LAK on r²SCAN geometries predicts that a Ga atom (neighbours O at 1.85, 1.95, 1.97 and 2.01 Å; nearest metal Ga at 2.88 Å; 1.67 Å from the defect) with the most spin in its sphere at an O vacancy (charge +1; the missing O was bonded to 3 Ga; nearest metals Ga at 1.7 Å, Ga at 1.9 Å, Ga at 2.5 Å, Ga at 3.0 Å and Ga at 3.5 Å) in amorphous form of Ga2O3 (remark: a learned potential made the glass; this form is never the stable one in HSE06) has a s-projected atomic spin population (PAW sphere) of 0.071 electrons, a p spin population ρ_p inside the atom's PAW sphere of 0.080 electrons and an on-site d spin population (PAW sphere) of 0.011 electrons.
PBE0-D3(BJ)//ωB97X-D3(BJ) gives e + SiHBrI → Br + SiHI+ + 2e (dissociative ionization, gas phase) (remark: not checked against measurements) a thermodynamic threshold energy at 0 K of 11.47 eV.
rev-vdW-DF2 predicts that GeH4 on clean NiSi(010) (Pnma setting, b the shortest axis) (coverage 0.89 per nm², intact) (remark: not checked against measurements; partly dissociated, with a bond stretched by over 18%; the thin slab distorts; the surface is metastable, as it has a lower form; at best metastable, as a reacted form is lower in r2SCAN+rVV10) has an adsorption energy, defined as E(adsorbate/surface) − E(surface) − E(free adsorbate) of -0.71 eV.
r²SCAN with half a core hole predicts that an O atom (neighbours Zn at 1.93 Å (which has 4 O), Zn at 1.96 Å (4 O), Zn at 2.03 Å (5 O), In at 2.21 Å (5 O)) in amorphous indium gallium zinc oxide with an atomic ratio of In:Ga:Zn = 1:3:6 (defect-free, quenched sample 3, 1 eV broadening, energy scale calibrated to ZnO's measured peak) (remark: not checked against measurements; a learned potential made the glass) has an O K-edge absorption intensity at the top of peak 1 of 3 (as a cross section) of 0.96 Mb, an O K-edge XAS peak cross-section (peak 2 of 3) of 0.95 Mb and an oxygen K-edge X-ray absorption cross section at peak 3 of 3 of 0.76 Mb.
transition-state theory on rev-vdW-DF2//r²SCAN+rVV10 gives the reaction [C5H7O2]* + Hf(NMe2)4 → NMe2* + [C5H7O2]Hf(NMe2)3* (Hf(NMe2)4 = tetrakis(dimethylamido)hafnium) at a full inhibitor layer of acetylacetone (enol) (bound by Hacac → C5H7O2* + ½ H2; 3.4 per nm²), less one molecule per cell, on bare TiN(100) (1.78 nm² cell, gas at 10 Pa) (remark: not checked against measurements; with estimated vibrations) an activation energy for reaction out of the adsorbed state from the Arrhenius equation at 250 °C of 1.72 eV, a log10(k/s⁻¹) from the adsorbed state at 250 °C of -8.7 and a log10 of the forward rate per site in s⁻¹ at 250 °C, ignoring the reverse reaction of -19.8.
DD-RSH-CAM predicts that interstitial Cr in MgAl2O4 spinel (Fd-3m) (remark: a lower state may be missing; this method missed its lab check) has a q_min (lowest stable charge state) of -3 e.
BEEF-vdW on rev-vdW-DF2 geometries gives an ordered monolayer of the thiol C12H23F3S (R-SH → RS* + ½ H2, R = 12,12,12-trifluorododecyl) on pristine (0001) facet of Ru (4.54 molecules per nm², 2 per cell) (remark: not checked against measurements) a SAM formation energy per molecule vs the unfunctionalized surface and gas-phase precursor (negative if exothermic) of -2.46 eV and a Φ_bare of 5.23 eV.
a collision-limit estimate on ωB97M(2)//PBE0-D3(BJ) gives the gas-phase reaction BMe2(OtBu) → BMe(OtBu) + Me (remark: not checked against measurements) a log10 k_∞ (s⁻¹), upper bound, 200 °C of -27.7, a log10 k_∞ (s⁻¹), upper bound, 300 °C of -19.6 and a log10 k_∞ (s⁻¹), upper bound, 400 °C of -13.9.